DFT results

1. Ba2ZrTiO6 [Fm-3m], neutral Ti interstitial, 30-atom cell: GGA-PBEsol (remark: doubtful: the moment doesn't fit the electron count, so bands are partly filled on this k-mesh) net spin moment of the cell 0.526 μB, largest spin moment on one atom 0.136 μB
2. (10-10)-oriented rhombohedral barium rhodium antimonide BaRh$_{2}$Sb surface [R-3m, #166], 3.9 Å thick: MACE-MPA-0 (machine-learned potential) surface energy 0.95 J/m2
3. rock-salt scandium monosulphide [Fm-3m, no. 225], sodium on the scandium site, site fraction 1/16: optB88-vdW (remark: doubtful: it includes the strain energy of another functional's geometry) substitution energy 0.46 eV
4. tetragonal RuCu$_{3}$Zn$_{4}$ intermetallic [P4/mmm, #123], substitutional Ag on the Zn site (Ag$_\text{Zn}$), 1/16 substitution: GGA-PBEsol density of states within about 0.4 eV of the Fermi level 0.360 states/eV per atom